When the band of the C-H stretch of CH3 bonded to N (the 2nd highest in wavenumber of 3 such; 2 modes per cell) at the reacting site after the step Hf(NMe2)4 → Hf(NMe2)3* + NMe2* on p(2×2) buckled-dimer reconstruction of clean Ge(100) (slab model with a cell area of 1.3 nm²) is calculated with r²SCAN+rVV10 (remark: the product may have lower forms), the mean bond length ⟨r⟩ of the stretching bonds is 1.105 angstrom and the Cartesian IFC between the bonded atoms in the bond direction is 26.2 eV/Å².
We ran ωB97X-D3(BJ) on the reactant complex of the gas-phase protolysis SiH(CH3)(OH)2 + H2O → SiH(OH)3 + CH4 (singlet) and found that its relative entropy at 298 K and 1 bar (vs. separated reactants) is -129.8 J/(mol K) and its sum of Hirshfeld charges on the atoms of the first reactant is -0.02 e.
When one impact of a neutral 25 eV Ar atom on isolated graphene monolayer (θ_i = 0° from the normal, aim point 0.1 Å off the center of the widest top-layer gap, impact parameter b = 1.32 Å (top C) and 1.36 Å (top C), T_slab = 0 K, depth = 0 at the topmost host atom, positive downward) is calculated with r²SCAN molecular dynamics (remark: one trajectory, not a mean), the distance from the impinging particle to its closest neighbor after 71.4 fs of simulation time is 3.58 angstrom.
When the etch step CH3Cl(g) → CH3 (on 1 S) + Cl (on 1 Zn) (CH3Cl breaking its C-Cl bond) on adsorbate-free zinc-blende ZnS(110) surface (in-plane supercell area: 1.22 nm2) is calculated with RPBE//r²SCAN+rVV10 (remark: not checked against measurements), the E_ads of the reactant prior to reaction (more negative = stronger binding) is 0.05 eV and the product energy with respect to the separated reactants is 0.10 eV.